At the vdW-DF-C09 level, a neutral vacancy on the Ge sublattice (next to 3 Te and 1 Ti) in HfTiGe2Te8 [Cm] (36-atom host supercell) (remark: doubtful) shows a net spin moment of the cell of 0.219 μB and a largest spin moment on one atom of 0.078 μB.